Calculations on TaCo<sub>2</sub>Al in P4/mmm with DFT-PBE yield a net magnetization of 0.48 μB per atom. In experiments on TaCo2Al (phase not stated), the saturation moment per atom is 0.375 μB (at 4.2 or 5 K).

Calculations on Mn2NCl in P3m1 (+2.4% biaxial strain in the (0001) plane, other dimensions held) with DFT-PBE yield a net magnetization of 0.92 μB per atom.

Calculations on MnAl (manganese aluminum) in Pm-3m (keeping the MnFe lattice) with DFT (LDA) yield a net magnetization of 0.82 μB per atom.

Calculations on GaVS<sub>2</sub>Se<sub>2</sub> in Pm ([001], [010] shear strain component = +3.6%) with PBE+D3(BJ) yield a net magnetization of 0.05 μB per atom.

Calculations on Ba2MnVO6 in P4/mmm with DFT-PBEsol yield a net magnetization of 0.30 μB per atom.

Calculations on VAsBr in Cmmm (at 2 GPa) with DFT-r2SCAN yield a net magnetization of 0.09 μB per atom.

Calculations on InFe<sub>3</sub>O<sub>6</sub> in R3 with DFT (LDA) yield a net magnetization of 0.49 μB per atom.

Calculations on VReS3Te in P3m1 (on the lattice of MoReS3Te) with vdW-DF-cx yield a net magnetization of 0.11 μB per atom.